[r2SCAN+rVV10] Zr5InSb2 (I4/mcm): net spin moment = 0.0 μB/atom